DFT results

We ran r2SCAN on an O atom (bonded to 1 Ga and 3 Zn; to 1 In and 2 Zn without the defect; 3.80 Å from the defect) at interstitial H (charge -1; as a hydroxyl; nearest metals Zn at 2.4 Å, In at 2.7 Å, Ga at 3.0 Å, Zn at 3.4 Å and Zn at 4.0 Å) in a-InGaZnO4 at a low density of 4.75 g/cm³ (remark: not checked against measurements; a learned potential made the glass; metals trap two of the electrons, and in HSE06 such forms are almost never as stable as charge +1; includes a lasting rearrangement of the glass; without the cell's charged background, about 0.2 eV higher per unit of positive charge; with the core hole its sign may differ) and found that its initial-state O 1s binding-energy shift (relative to its element's mean in the defect-free film) is 0.05 eV and its initial-state O 1s binding-energy shift (relative to the same atom without the defect) is 0.99 eV.